Calculated properties

crystal & space group & system & theory & result \\
\hline
wurtzite GaAs & P63mc & -3% biaxial strain in the (0001) plane & Tersoff (force field) & strain energy 18.52 meV/atom; average in-plane stress (tensile positive) -4.543 GPa \\
cubic potassium tantalum oxide KTaO3 & #221 & ε_biax = +1.6% in the (111) plane & PBE & strain energy 7.244 meV/atom; average in-plane stress (tensile positive) 5.566 GPa \\
trigonal scandium gallium aluminum nitride Sc2GaAlN4 & #156 & (0001) biaxial strain, ε∥ = -3%, ε⊥ = 0 & PBEsol & strain energy 29.02 meV/atom; average in-plane stress (tensile positive) -13.06 GPa \\
cubic BaTiO3 & Pm-3m & -3% biaxial strain in the (111) plane & PBE & strain energy 29.22 meV/atom; average in-plane stress (tensile positive) -12.22 GPa \\
tetragonal hafnium tantalum niobium nitride HfTa2Nb2N5 & #107 & ε_biax = +0.75% in the (001) plane & SevenNet-0 (machine-learned potential) & strain energy 1.913 meV/atom; average in-plane stress (tensile positive) 3.556 GPa \\
orthorhombic lanthanum aluminum oxide LaAlO3 & #74 & applied [100]–[010] shear of +3.38% & SevenNet-0 (machine-learned potential) & strain energy 3.429 meV/atom; shear stress τ 3.359 GPa \\
tetragonal hafnium titanium zirconium oxide HfTiZr2O8 & #121 & ε_biax = +2.25% in the (001) plane & r²SCAN & strain energy 17.52 meV/atom; average in-plane stress (tensile positive) 10.98 GPa \\
orthorhombic calcium tin oxide Ca2SnO4 & #55 & applied [100]–[010] shear of +2.4% & rigid-ion Morse (force field) & strain energy 1.823 meV/atom; shear stress τ 1.846 GPa \\